Simulation summary

compound, symmetry, functional, shear modulus [GPa], E [GPa]
Ti2Zn5Al, I4/mmm, DFT-r2SCAN, 67, 168
BaCaSi, Pnma, r2SCAN+rVV10, 21, 52
Ho2Te4O11, C2/c, DFT-r2SCAN, 43, 106
ordered Hf1.5Zr1.5O5Se, P2_1/c, r2SCAN+rVV10, 92, 233
CeHf2ON3, Pnma, DFT-r2SCAN, 108, 273
Pt3CuAg2, P-31m, DFT-r2SCAN, 61, 165
TaTeCl3, P2/c, DFT-r2SCAN, 5, 13
ordered Ge0.75Si0.25Nb2Te4, P-1, r2SCAN+rVV10, 25, 62
Nb2ReNi9, C2/m, DFT-r2SCAN, 99, 261
orthorhombic BaCl2, Pnma, DFT-r2SCAN, 13, 34
Mn6VSi11O30, P1, r2SCAN+U, 80, 202
Fe3GaB, R-3m, DFT-r2SCAN, 80, 201